PBEsol+D3(BJ) predicts that purple gold (AuAl2) has a formation energy of -0.41 eV/atom. Measurements on it find a formation enthalpy of -30.2 kcal/mol (298 K).
PBE predicts that La2MnAlO6 (#123) (at 5 GPa) has a largest spin moment on one atom of 3.158 μB.
PBE predicts that CdZn5O6 (#8) (-4.5% biaxial strain in the (010) plane) (remark: doubtful) has an energy relative to the unstrained cell of 25.18 meV/atom.
PBE predicts that AgZrS2 (R3m) (on the lattice of LiZrS2) has a density of states within about 0.2 eV of the Fermi level of 0.371 states/eV per atom and a mean Fermi velocity of 4.937 10⁵ m/s.